Q: What does r2SCAN with HSE06's shift give for amorphous Si0.63B0.24Al0.13O0.51N0.87 (remark: a learned potential made the glass)?
A: The computed Tauc gap is 4.69 eV and the refractive index at 633 nm is 1.817.

Task: estimate the r2SCAN+rVV10 result for amorphous SiO2–SrO (61 mol% SiO2, 39 mol% SrO) (remark: a learned potential made the glass).
Answer: density 3.363 g/cm³, Young's modulus 64.0 GPa, mean coordination of the cations 5.15, mean bond length 2.139 Å and formation energy -3.15 eV/atom

Task: estimate the r2SCAN with HSE06's shift result for amorphous Ta2O5–HfO2–La2O3 (52.9 mol% Ta2O5, 31.9 mol% HfO2, 15.1 mol% La2O3) (remark: a learned potential made the glass).
Answer: computed Tauc gap 4.86 eV and refractive index at 633 nm 2.084

Q: What does r2SCAN with HSE06's shift give for amorphous Al0.51Si0.49O0.71N0.69 (remark: a learned potential made the glass)?
A: The computed Tauc gap is 4.89 eV and the refractive index at 633 nm is 1.840.

Task: estimate the r2SCAN with HSE06's shift result for amorphous ZrO2-Sc2O3 (molar ratio 89.5:10.5) (remark: a learned potential made the glass).
Answer: computed Tauc gap 5.13 eV and refractive index at 633 nm 2.196

Task: estimate the r2SCAN result for amorphous Si0.4Al0.31Hf0.29O1.51N0.23 (remark: a learned potential made the glass).
Answer: static dielectric constant 9.78

Task: estimate the r2SCAN result for amorphous Si0.86Sc0.14O1.6N0.22 (remark: a learned potential made the glass).
Answer: computed gap with tail states 3.87 eV

Task: estimate the r2SCAN with HSE06's shift result for amorphous SiO2–La2O3–MgO (59.2 mol% SiO2, 18.3 mol% La2O3, 22.5 mol% MgO) (remark: a learned potential made the glass).
Answer: refractive index at 633 nm 1.738

Q: What does r2SCAN with HSE06's shift give for amorphous As46Se34S20 (remark: a learned potential made the glass; this method failed a lab check: Tauc gap, between like materials)?
A: The computed Tauc gap is 1.50 eV.

Q: What does r2SCAN give for amorphous Al0.56Hf0.44O0.69N0.69 (remark: a learned potential made the glass)?
A: The static dielectric constant is 16.0.

Task: estimate the r2SCAN+rVV10 result for amorphous SnO2–ZnO–MgO–WO3 (59 mol% SnO2, 25 mol% ZnO, 10 mol% MgO, 6 mol% WO3) (remark: a learned potential made the glass).
Answer: density 6.247 g/cm³, Young's modulus 116 GPa, mean coordination of the cations 5.39, mean bond length 2.036 Å and formation energy -1.86 eV/atom

Task: estimate the r2SCAN+D3 result for amorphous Se57Sb24Te19 (remark: a learned potential made the glass).
Answer: formation energy -0.0620 eV/atom

Task: estimate the r2SCAN result for amorphous Ta2O5–BaO (60 mol% Ta2O5, 40 mol% BaO) (remark: a learned potential made the glass).
Answer: static dielectric constant 16.5

Task: estimate the r2SCAN+rVV10 result for amorphous Ge47Te28Se25 (remark: a learned potential made the glass).
Answer: density 5.152 g/cm³, Young's modulus 28.1 GPa, mean coordination 2.96, mean bond length 2.604 Å and formation energy -0.0319 eV/atom

Q: What does r2SCAN give for amorphous HfO2–WO3–TeO2 (17 mol% HfO2, 9 mol% WO3, 74 mol% TeO2) (remark: a learned potential made the glass)?
A: The static dielectric constant is 20.3.

Task: estimate the r2SCAN result for amorphous Se50Te33Ge17 (remark: a learned potential made the glass).
Answer: static dielectric constant 15.4

Task: estimate the r2SCAN+rVV10 result for amorphous Si75Al19Y6 oxynitride with 65% N (remark: a learned potential made the glass).
Answer: density 3.105 g/cm³, Young's modulus 192 GPa, mean coordination of the cations 4.18, mean bond length 1.799 Å and formation energy -1.78 eV/atom

Task: estimate the r2SCAN with HSE06's shift result for amorphous As17Ge5Se78 (remark: a learned potential made the glass).
Answer: refractive index at 1550 nm 2.657

Q: What does r2SCAN+rVV10 give for amorphous Te46Se35Ge19 (remark: a learned potential made the glass)?
A: The density is 4.944 g/cm³, the Young's modulus is 17.1 GPa, the mean coordination is 2.44, the mean bond length is 2.555 Å and the formation energy is -0.0389 eV/atom.

Task: estimate the r2SCAN result for amorphous Co79B12Nb9 (remark: a learned potential made the glass).
Answer: density 8.590 g/cm³, mean coordination 12.2, mean bond length 2.481 Å and formation energy 0.0550 eV/atom

Q: What does r2SCAN with HSE06's shift give for amorphous Se50Te26Ge15As9 (remark: a learned potential made the glass; this method failed a lab check: Tauc gap, between like materials)?
A: The computed Tauc gap is 1.13 eV.

Q: What does r2SCAN+rVV10 give for amorphous Si0.9Sr0.1O1.41N0.33 (remark: a learned potential made the glass)?
A: The density is 2.665 g/cm³, the Young's modulus is 82.5 GPa, the mean coordination of the cations is 4.23, the mean bond length is 1.805 Å and the formation energy is -2.59 eV/atom.

Task: estimate the r2SCAN result for amorphous Si0.84Mg0.16O0.75N0.72 (remark: a learned potential made the glass).
Answer: static dielectric constant 7.32

Task: estimate the r2SCAN with HSE06's shift result for amorphous Ge38Te39Se23 (remark: a learned potential made the glass; this method failed a lab check: Tauc gap, between like materials).
Answer: computed Tauc gap 0.613 eV